Calculated properties

Crystal, Symmetry, System, Theory, Remark, Result
TaC, Fm-3m, "unsupported 0.39-nm-thick nanosheet with (111) faces, made, 3 atomic layers thick, Ta-terminated top and bottom, current in the [1-21] direction at 300 K", r²SCAN, not checked against measurements, ballistic conductance per width (Fermi level shifted by -0.2 eV) 5.60 G₀/nm; ballistic conductance per width (Fermi level shifted by -0.1 eV) 4.20 G₀/nm; ballistic conductance per width (Fermi level shifted by +0.1 eV) 2.95 G₀/nm; ballistic conductance per width (Fermi level shifted by +0.2 eV) 4.11 G₀/nm
TaAs, I41md, "free-standing 0.59 nm thick (001) film, 4 atomic layers, unlike faces with the top one Ta-terminated, with 8.4 O atoms/nm² adsorbed in an ordered layer on the top face, 300 K, current along the more conductive in-plane <100> axis", RPBE on rescaled r²SCAN geometries, not checked against measurements, ballistic conductance per width 4.13 G₀/nm; ballistic conductance per cross-sectional area 0.541 ×10¹⁵ S/m²; ratio to the bulk's ballistic conductance per area 13.4; ratio to the bulk's conductivity (at the same constant relaxation time) 14.6; ratio to the clean film's ballistic conductance (along the same crystal direction) 1.24
OsSi, Pm-3m, "unsupported 0.83-nm-thick nanosheet with (110) faces, made, conduction along [001] at 300 K, 4 atomic planes thick", r²SCAN, not checked against measurements, ballistic conductance per width 8.25 G₀/nm; ballistic conductance per cross-sectional area 0.769 ×10¹⁵ S/m²; ratio to the bulk's ballistic conductance per area 1.77; ratio to the bulk's conductivity (at the same constant relaxation time) 1.07
ZrSi2, Cmcm, "unsupported 1.73-nm-thick nanosheet with (010) faces, made, 11 atomic planes, Si termination top and bottom, bulk-truncated d12(Si–Zr) = 2.14 Å, 300 K, I ∥ [100]", PBEsol on rescaled r²SCAN geometries, not checked against measurements, ballistic conductance per width 12.0 G₀/nm; ballistic conductance per cross-sectional area 0.539 ×10¹⁵ S/m²; ratio to the bulk's ballistic conductance per area 1.58; ratio to the bulk's conductivity (at the same constant relaxation time) 1.26
IrAl3, P63/mmc, "unsupported 0.77-nm-thick nanosheet with (0001) faces, made, conduction along [11-20] at 300 K, slab of 6 atomic layers cleaved to leave Al 1.32 Å above the underlying Al/Ir plane on each face", RPBE on rescaled r²SCAN geometries, not checked against measurements, ballistic conductance per width 5.46 G₀/nm; ballistic conductance per cross-sectional area 0.541 ×10¹⁵ S/m²; ratio to the bulk's ballistic conductance per area 2.09; ratio to the bulk's conductivity (at the same constant relaxation time) 2.24; share of the ballistic conductance in the better-conducting spin channel 50 %
VSi2, P6222, "unsupported 1.9-nm-thick nanosheet with (0001) faces, made, conduction along [10-10] at 300 K, 9 atomic planes thick", RPBE on rescaled r²SCAN geometries, not checked against measurements, ballistic conductance per width (Fermi level shifted by -0.2 eV) 7.74 G₀/nm; ballistic conductance per width (Fermi level shifted by -0.1 eV) 6.86 G₀/nm; ballistic conductance per width (Fermi level shifted by +0.1 eV) 7.64 G₀/nm; ballistic conductance per width (Fermi level shifted by +0.2 eV) 7.43 G₀/nm
Co, P63/mmc, "free-standing 1.1 nm thick (11-20) film, 9 atomic layers, 300 K, current along [1-100]", r²SCAN on rescaled PBEsol geometries, not checked against measurements; a lower magnetic state may have been missed, ballistic conductance per width (Fermi level shifted by -0.2 eV) 12.2 G₀/nm; ballistic conductance per width (Fermi level shifted by -0.1 eV) 13.0 G₀/nm; ballistic conductance per width (Fermi level shifted by +0.1 eV) 12.5 G₀/nm; ballistic conductance per width (Fermi level shifted by +0.2 eV) 13.7 G₀/nm
NbAs, I41md, "unsupported 0.68-nm-thick nanosheet with (112) faces, made, asymmetric slab of 6 atomic layers, ordered F adlayer of 3.2 atoms/nm² on the Nb-terminated top surface, T = 300 K, transport along [1-10]", r²SCAN, "not checked against measurements; magnetic here, unlike the bulk, perhaps spuriously; functionals differ widely on its moments; very sensitive to the Fermi level", ballistic conductance per width (Fermi level shifted by -0.2 eV) 1.03 G₀/nm; ballistic conductance per width (Fermi level shifted by -0.1 eV) 0.558 G₀/nm; ballistic conductance per width (Fermi level shifted by +0.1 eV) 1.79 G₀/nm; ballistic conductance per width (Fermi level shifted by +0.2 eV) 2.25 G₀/nm